Computed values

compound, symmetry, case, theory, remark, result
monoclinic Hf2Ti4C3N3, "Cm, #8", -, r2SCAN, -, density of states within about 0.4 eV of the Fermi level 0.285 states/eV per atom
monoclinic ordered Zr0.25Ti0.75Si2, "Cm, #8", "neutral vacant Ti site (VTi) (site 1 of 2), 24-atom simulation cell", revPBE, -, density of states within about 0.4 eV of the Fermi level 0.307 states/eV per atom
tetragonal SrHfRu2Si2, "P4mm, #99", "neutral vacant Hf site (VHf), 24-atom simulation cell", PBE, -, density of states within about 0.4 eV of the Fermi level 0.597 states/eV per atom
monoclinic Pt3NiSi4, "P21/m, #11", "Cu replacing Si (CuSi) (next to 1 Ni, 5 Pt and 2 Si), 6.25% Cu-doped", rev-vdW-DF2, -, density of states within about 0.4 eV of the Fermi level 0.249 states/eV per atom
Y2Te5, P21/m, "P substituting for Te (site 4 of 5), 1 in 20", PBE+D3(BJ), -, density of states within about 0.4 eV of the Fermi level 0.269 states/eV per atom
hexagonal ZrMoSe4, "P-6m2, #187", "Sb replacing Se (SbSe) (next to 3 Zr), 1 in every 16 substituted", optB86b-vdW, -, density of states within about 0.4 eV of the Fermi level 0.327 states/eV per atom
hexagonal LiCdC12, "P6/mmm, #191", "In replacing Cd (InCd), 1 in every 4 substituted", PBEsol, -, density of states within about 0.4 eV of the Fermi level 0.176 states/eV per atom
MoAs2, C2/m, -, PBE, -, density of states within about 0.4 eV of the Fermi level 0.387 states/eV per atom
C15 HfFe2, Fd-3m, -, r2SCAN, -, density of states within about 0.4 eV of the Fermi level 0.466 states/eV per atom; spin polarisation near the Fermi level -0.98 %; largest spin moment on one atom 2.425 μB
rhombohedral Zr3WTiC5, "R3m, #160", "Hf replacing Zr (HfZr) (site 3 of 3), 16.7% Hf-doped", rev-vdW-DF2, -, density of states within about 0.4 eV of the Fermi level 0.246 states/eV per atom
tetragonal PdIn, "P4/mmm, #123", "Hg replacing In (HgIn), +1% equibiaxial strain parallel to (001), Hg doping level 6.25%", PBE, doubtful, density of states within about 0.4 eV of the Fermi level 0.395 states/eV per atom
monoclinic PtPdNi2Si4, "Pm, #6", -, r2SCAN+rVV10, -, density of states within about 0.4 eV of the Fermi level 0.283 states/eV per atom
trigonal PbSi2Ge3, "P3m1, #156", "neutral Ge on the Pb site (GePb), 24-atom simulation cell", PBEsol, -, density of states within about 0.4 eV of the Fermi level 0.151 states/eV per atom
hexagonal Tl2VCS, "P-6m2, #187", "P replacing C (P_C), 1 in every 7 substituted", PBE, -, density of states within about 0.4 eV of the Fermi level 0.448 states/eV per atom; spin polarisation near the Fermi level 53.96 %; net spin moment of the cell 7.395 μB; largest spin moment on one atom 1.245 μB
rhombohedral Hf4CN3, "R-3m, #166", "B replacing N (BN) (site 1 of 2), 16.7% B-doped", rSCAN, -, density of states within about 0.4 eV of the Fermi level 0.261 states/eV per atom
IrCu5Al6, Pmmm, "neutral Cu vacancy (next to 8 Al), 24-atom cell", r2SCAN+SOC, -, density of states within about 0.4 eV of the Fermi level 0.224 states/eV per atom
La2C3, I-43d, -, r2SCAN+D3(BJ), -, density of states within about 0.4 eV of the Fermi level 0.610 states/eV per atom
hexagonal tantalum diselenide (TaSe2), "P63/mmc, #194", "Te replacing Se (TeSe), 1 in every 16 substituted", LDA, doubtful, density of states within about 0.4 eV of the Fermi level 0.660 states/eV per atom
cubic ordered Ta0.5Nb0.5, "Pm-3m, #221", -, r2SCAN, -, density of states within about 0.4 eV of the Fermi level 1.275 states/eV per atom
Nb2CAl, R-3m, "Ga substituting for Al, 25% Ga", LDA, -, density of states within about 0.4 eV of the Fermi level 0.522 states/eV per atom
hexagonal CrTaC2, "P-6, #174", -, LDA (VWN), -, density of states within about 0.4 eV of the Fermi level 0.467 states/eV per atom
orthorhombic W3Mo2Ru, "Amm2, #38", -, r2SCAN, -, density of states within about 0.4 eV of the Fermi level 0.792 states/eV per atom
rhombohedral ordered Hf0.2Zr0.8Se2, "R-3m, #166", "neutral vacant Se site (VSe) (site 2 of 5), 45-atom simulation cell", r2SCAN, -, density of states within about 0.4 eV of the Fermi level 0.311 states/eV per atom
ZnAl, R-3m, "neutral Zn-on-Al antisite, 50-atom cell", optB86b-vdW, "doubtful: the k-mesh, or the interpolation on it, may be too coarse", density of states within about 0.4 eV of the Fermi level 0.325 states/eV per atom